Simulation summary

PdAg2F (space group P4/mmm, #123) was studied in r2SCAN, where its CIE 1976 lightness equals 72, its a* coordinate in CIELAB color space equals -3, its colour coordinate b* equals 7 and its chroma (C*_ab) equals 7. Within r2SCAN, SrAg4Al4 (space group I4/m, #87) is found to have a CIE 1976 lightness of 84, an a* coordinate in CIELAB color space of -2, a colour coordinate b* of 2 and a chroma (C*_ab) of 3. Within r2SCAN, Zr5Te (space group C2/m, #12) is found to have a CIE 1976 lightness of 80, an a* coordinate in CIELAB color space of 1, a colour coordinate b* of 4 and a chroma (C*_ab) of 5. Within r2SCAN, SrPt2P (space group P6222) is found to have a CIE 1976 lightness of 75, an a* coordinate in CIELAB color space of 2, a colour coordinate b* of 5 and a chroma (C*_ab) of 6.